Compound  Space group  System  Functional  Remark  Result
ScTiCo2Si2  P21/m  (001) surface  RPBE  on (001), next to Co, Sc and Si  dissociation barrier of adsorbed N₂ (RPBE) 0.91 eV; RPBE energy of the N₂ dissociation transition state relative to the gas-phase molecule and clean surface 0.02 eV; RPBE dissociative adsorption energy of N₂ (adjacent fragments) -0.24 eV
Ba2Si  Pnma  (001) surface  RPBE  on (001), next to Ba and Si  dissociation barrier of adsorbed N₂ (RPBE) 0.60 eV; RPBE dissociative adsorption energy of N₂ (adjacent fragments) -1.69 eV
LuRhAl (101) surface  Pnma  -  RPBE  on (101), next to Al and Lu  dissociation barrier of adsorbed N₂ (RPBE) 1.22 eV; RPBE activation energy for N₂ dissociation from the gas phase 1.00 eV; RPBE energy of the N₂ dissociation transition state relative to the gas-phase molecule and clean surface 1 eV
dimolybdenum phosphide (011) surface  Pnma  -  RPBE  on (011), next to Mo  dissociation barrier of adsorbed N₂ (RPBE) 1.75 eV; RPBE activation energy for N₂ dissociation from the gas phase 0.99 eV; RPBE dissociative adsorption energy of N₂ (adjacent fragments) -0.18 eV; RPBE energy of the N₂ dissociation transition state relative to the gas-phase molecule and clean surface 0.99 eV
La₄InTe₃ (100) surface  Pm3̄m  -  RPBE  on the La2InTe side of (100), next to La  dissociation barrier of adsorbed N₂ (RPBE) 0.70 eV
Y₆NiGa₃Ge₂ (001) surface  P2₁/m  -  RPBE  on (001), next to Ni and Y  dissociation barrier of adsorbed N₂ (RPBE) 1.17 eV; RPBE dissociative adsorption energy of N₂ (adjacent fragments) -2.82 eV
Zr₃Ru₄Bi (0001) surface  R3̄m  -  RPBE  on the Ru side of (0001), next to Ru and Zr  dissociation barrier of adsorbed N₂ (RPBE) 0.65 eV; RPBE dissociative adsorption energy of N₂ (adjacent fragments) -1.46 eV; RPBE energy of the N₂ dissociation transition state relative to the gas-phase molecule and clean surface -0.28 eV